Simulation summary

cubic TlAt (Fm-3m) / PBEsol+SOC / formation energy per atom: -0.31 eV/atom